Simulation summary

CrZrSnO6 (space group P42nm) / r2SCAN+U / computed band gap 0.92 eV
lanthanum copper zinc germanide (La₂Cu₄ZnGe₃) (space group P4̄m2) / HSE / computed band gap 0.00 eV
TaPtAl (space group F-43m) / HSE / computed band gap 1.21 eV
WTeCl9 (space group P-1) / HSE / computed band gap 1.17 eV